Calculated properties

r²SCAN gives Pa$_{3}$CeN$_{4}$ (space group Cmmm, no. 65) a cell volume per atom of 15.3 Å3/atom.
r²SCAN predicts that RuW$_{3}$V$_{4}$ (space group Pmmm, no. 47) has a mean Bader atomic volume of vanadium of 9.9 Å³, a mean Bader atomic volume of tungsten of 18.4 Å³ and a mean Bader atomic volume of ruthenium of 18.4 Å³.
r²SCAN gives Al$_{8}$Y$_{3}$La (space group P3m1, no. 156) a mean Bader charge on lanthanum atoms of 1.01 e, a mean Bader charge on yttrium atoms of 1.40 e and a mean Bader charge on aluminum atoms of -0.65 e.
r²SCAN predicts that InPt$_{2}$RhY$_{3}$Ge$_{2}$ (space group Amm2, no. 38) has an Y 4d partial density of states at the Fermi level per eV per Y atom of 0.49, a Rh 4d partial density of states at the Fermi level per eV per Rh atom of 0.35, a Pt 5d partial density of states at the Fermi level per eV per Pt atom of 0.15, an In 5s partial density of states at the Fermi level per eV per In atom of 0.013, an In 5p partial density of states at the Fermi level per eV per In atom of 0.46 and a Ge 4s partial density of states at the Fermi level per eV per Ge atom of 0.016.
r²SCAN gives Co$_{2}$La$_{2}$Si (space group C2/c, no. 15) a C44 of 24.5 GPa, a C55 of 34.4 GPa, a C66 of 31.6 GPa, a C15 of 2.9 GPa, a C25 of 22.4 GPa and a C35 of -6.3 GPa.
r²SCAN predicts that Sc$_{2}$IO$_{6}$ (space group P4$_{2}$/mnm, no. 136) has an interband ε$_{2}$ at 0.5 eV of 1.2, an interband ε$_{2}$ at 0.75 eV of 0.00, an interband ε$_{2}$ at 1 eV of 0.00, an interband ε$_{2}$ at 1.25 eV of 0.00, an interband ε$_{2}$ at 1.5 eV of 0.00 and an interband ε$_{2}$ at 2 eV of 0.02.
r²SCAN+U gives antifluorite CoLi$_{6}$O$_{4}$ an average electron effective mass of 3.40 mₑ.
r²SCAN shifted to the HSE06 gap predicts that CuPb$_{2}$KF$_{8}$ (space group P$\bar{1}$, no. 2) has a refractive index extrapolated to infinite wavelength of 1.95, an ε$_{∞}$ of 3.80, an index of refraction at 589 nm of 1.23, a birefringence in the long-wavelength limit of 0.403, a birefringence at 589 nm of 1.120 and a direct-transition absorption onset at α = 1 × 10⁴ cm⁻¹ of 1.34 eV.